Calculated properties

Q: What does GGA-PBEsol give for AgLiCl$_{2}$ (space group #166) (uniaxial strain ε = +1% along [0001])?
A: The volume per atom is 19 Å³ per atom.

Task: estimate the PET-OMAD-S (machine-learned potential) result for TiNbRu$_{4}$Al$_{2}$ (space group #123) (-2% biaxial strain parallel to (001)).
Answer: volume per atom 14 Å³ per atom

Task: estimate the SevenNet-0 (machine-learned potential) result for ZnInAlO$_{4}$ (space group #160).
Answer: formation energy per atom -2.1 eV atom⁻¹

Task: estimate the AM05 result for TiNiCuCd (space group P4mm) (on the lattice of TiNiCuZn).
Answer: DOS within ~0.2 eV of E$_{F}$ 0.492 states/eV per atom and average electron speed at the Fermi level 3.771 10⁵ m/s

Task: estimate the MACE-MPA-0 (machine-learned potential) result for CdBeSSe (space group #156).
Answer: volume per atom 21 Å³ per atom

Q: What does GGA-PBE give for ScAlO3 (space group R-3) (R3 order with 64% unlike pairs)?
A: The energy relative to the ordered R3c structure is 12.11 meV per atom.

Q: What does LDA give for tetragonal NaBH$_{4}$ (space group #137) (relaxed from P42/nmc)?
A: The volume per atom is 8 Å³ per atom.

Q: What does PET-OMat-S (machine-learned potential) give for FePdCo$_{2}$ (space group #123)?
A: The volume per atom is 12 Å³ per atom.

Q: What does GGA-PBEsol give for Th$_{2}$Ag (space group #140) (lattice fixed to that of Th$_{2}$Cu)?
A: The frequency of the lowest Γ-point optical mode (negative values denote imaginary frequencies) is 67.15 cm^-1.

Q: What does LDA give for NbMnCoTl (space group #216) (remark: not the ground state)?
A: The magnetization M is 0.0 Bohr magnetons per atom.

Task: estimate the PET-OMat-S+D3(BJ) (machine-learned potential) result for TiSnS2Se2 (space group P3m1) (remark: without LO-TO splitting).
Answer: top zone-centre optical mode 338 cm^-1

Q: What does GGA-PBEsol give for YScAl$_{2}$O$_{6}$ (space group #164) (+1.2% biaxial strain parallel to (10$\bar{1}$0))?
A: The strain-induced change in total energy is 2.808 meV per atom and the mean in-plane stress σ$_{∥}$ (positive = tensile) is 3.530 GPa.